DFT results

According to PBEsol, RbAlS$_{2}$ (space group Ama2, #40) has a calculated smallest direct gap of 3.302 eV.